Calculations on CoAl (cobalt aluminide) in R-3m with PBE yield a net magnetization of 0.34 Bohr magnetons per atom.